Formula, Symmetry, System, Theory, Electron affinity [eV]
wurtz-stannite Cu₂FeSiS₄, -, "(110) slab, outermost layer FeS, subsurface CuS, from the bulk band edges", DFT (r2SCAN), 4.25
Mg2CdZn2Se5, Imm2, "(100) surface, ending in Mg2CdZn2Se5 over Mg2CdZn2Se5, from the bulk band edges", hybrid DFT (HSE06), 3.77
Ga4 Mg1 Mn1 Se8, "P-4, No. 81", "(100) slab, outermost layer Se, subsurface half a layer of Se and MnGa₂, from the bulk band edges", r²SCAN+rVV10, 4.47
F4 Pd1 Sr1, "I4/mcm, No. 140", "(101) slab, outermost layer F, subsurface Sr, from the bulk band edges", DFT (r2SCAN), 3.31
Bi1 Ca1 O5 V1, "Pbca, No. 61", "(010) slab, outermost layer Bi, subsurface O, from the bulk band edges", hybrid DFT (HSE06), 1.76
Ge1 Si15, "P-1, No. 2", "(21-1) slab, outermost layer Ge1 Si15, subsurface Ge1 Si15, from the bulk band edges", DFT (r2SCAN), 4.34
Cl6 Rb2 W1, "C2/m, No. 12", "(001) slab, outermost layer RbCl₃, subsurface W, from the bulk band edges", hybrid DFT (HSE06), 4.33
Ba3 Ca1 O9 Ru2, "P-3m1, No. 164", "(01-11) slab, outermost layer CaRu₂O₆, subsurface O, from the bulk band edges", DFT (r2SCAN), 3.89
Ti2Se9, P-1, "(10-1) surface, ending in Se over Se and Se, from the bulk band edges", r²SCAN+rVV10, 4.61
rutile-type PdF2, P42/mnm, "(100) surface, ending in F over Pd, from the bulk band edges", hybrid DFT (HSE06), 4.97
In1 O6 Sb1 Zn2, "R3, No. 146", "(11-20) slab, outermost layer O, subsurface 2 O, from the bulk band edges", hybrid DFT (HSE06), 5.33
Rh1 S1 Sb1, "P2₁3, No. 198", "(100) slab, outermost layer SbS, subsurface Rh, from the bulk band edges", hybrid DFT (HSE06), 4.15
Bi4Ta2O11, P-1, "(001) surface, ending in half a plane of O over O, from the bulk band edges", DFT (r2SCAN), 3.62
K2MgCl4, I4/mmm, "(101) surface, ending in half a plane of Cl over K, from the bulk band edges", r²SCAN+rVV10, 1.21
Ga1 S1, "R3m, No. 160", "(0001) slab, outermost layer S, subsurface Ga, from the bulk band edges", r²SCAN+rVV10, 3.92
As4 Ba4 Ti1, "P-43n, No. 218", "(210) slab, outermost layer As (out of Ba₅As₂), subsurface Ba, As, Ba₂As (out of Ba₅As), Ti, 4 Ba (out of Ba₅As) and As, from the bulk band edges", r²SCAN+rVV10, 2.18
Cd4TeSe3, Pmm2, "(010) surface, ending in CdTe over CdSe, from the bulk band edges", hybrid DFT (HSE06), 4.61
double perovskite LiLa₂IrO₆, -, "(011) slab, outermost layer half a layer of Li, subsurface O, from the bulk band edges", DFT (r2SCAN), 3.47
LaAgZnAs2, P3m1, "(11-20) surface, ending in LaAgZnAs2 over LaAgZnAs2, from the bulk band edges", hybrid DFT (HSE06), 3.19
BeP2, C2/c, "(001) surface, ending in BeP over 2 P, from the bulk band edges", hybrid DFT (HSE06), 3.74
Te3 Tl2, "C2/c, No. 15", "(100) slab, outermost layer Tl, subsurface Te, from the bulk band edges", hybrid DFT (HSE06), 3.51
zircon-type ThGeO₄, -, "(101) slab, outermost layer Th, subsurface 2 O, from the bulk band edges", hybrid DFT (HSE06), 0.20
Ag1 Ir1 O6 Sr2, "P-1, No. 2", "(001) slab, outermost layer O, subsurface O and AgIrO, from the bulk band edges", DFT (r2SCAN), 5.73
Ba3 Ni1 O9 Ta2, "P-3m1, No. 164", "(01-12) slab, outermost layer half a layer of O, subsurface Ba, from the bulk band edges", r²SCAN+U, 1.77
Mg1 O8 Zn7, "Cm, No. 8", "(001) slab, outermost layer Zn₂O₂, subsurface Zn₂O₂ and MgZnO₂, from the bulk band edges", DFT (r2SCAN), 4.70
Au1 Bi1 O1 Te1, "P4/nmm, No. 129", "(001) slab, outermost layer half a layer of Au, subsurface Te, from the bulk band edges", DFT (r2SCAN), 4.85
Ga1 O6 Sr2 Ta1, "I4/m, No. 87", "(001) slab, outermost layer GaTaO₄, subsurface Sr₂O₂, from the bulk band edges", hybrid DFT (HSE06), 1.43
Cu2 Lu1 O4, "C2/c, No. 15", "(111) slab, outermost layer O, subsurface Cu, from the bulk band edges", hybrid DFT (HSE06), 5.09
Si1 Te2, "Ibam, No. 72", "(100) slab, outermost layer Te, subsurface Si, from the bulk band edges", hybrid DFT (HSE06), 4.60
CaReO₄Cl·2H₂O, "Cmcm, No. 63", "(001) slab, outermost layer 2 H, subsurface 2 O, from the bulk band edges", DFT (r2SCAN), 3.71
Be1 Cd3 Se4, "P-43m, No. 215", "(210) slab, outermost layer Se, subsurface CdBe, from the bulk band edges", r²SCAN+rVV10, 4.93
Ba2 Mo1 O5, "P1, No. 1", "(011) slab, outermost layer O (out of BaO), subsurface O, MoO, Ba (out of BaO) and O, from the bulk band edges", DFT (r2SCAN), 2.62